Computed values

With r2SCAN+rVV10 with HSE06 band edges, we obtain for cubic magnesium ditelluride (100)/rhombohedral magnesium cyanamide (01-12) an E_v(MgTe₂) - E_v(MgCN₂) of 1.78 eV and an E_c(MgTe₂) - E_c(MgCN₂) of -1.51 eV.